Calculated properties

r2SCAN run on amorphous InGaZnO4 containing an F_i defect (remark: a learned potential made the glass; not checked against measurements; a lower hop is often missed; one hop doesn't show how mobile it is) finished: SD of the lowest hop barrier over sites, F hopping at charge -1 = 0.35 eV
HSE06 run on interstitial H in non-crystalline In-Zn oxide of metal ratio In:Zn = 1:3 (remark: a learned potential made the glass; not checked against measurements) finished: SD over sites of the lowest one-hop proton transfer barrier to another O, charge state +1 = 0.18 eV